First-principles data

Compound & System & Functional & Remark & Co 2p3/2 binding energy (referenced to the Fermi level, calibrated to one measured line) [eV] \\
\hline
clean Co(0001) & surface Co atom (bonded to H and 9 Co; level with the adsorbate-free surface's top heavy atom; one of 3 alike) beside reacted HBr (split into Br (on Co) and H (on Co)), coverage 1.19 × 10¹⁴ cm⁻² & PBEsol ΔSCF on r2SCAN+rVV10 geometries & its calibration, in a metal, may not carry over; other products may be lower; about the mean of a spin-split line & 778.19 \\
uncovered (111) face of CoSi2 with a terminal silicon–cobalt–silicon trilayer & surface Co atom (bonded to 7 Si, and to I of the adsorbate; 0.4 Å below the adsorbate-free surface's top heavy atom) beside intact adsorbed HI, coverage 0.91 × 10¹⁴ cm⁻² & RPBE ΔSCF on r2SCAN+rVV10 geometries & its lab check passed, but had no case like this; its calibration, in a metal, may not carry over; at best metastable, as a reacted form is lower & 778.29 \\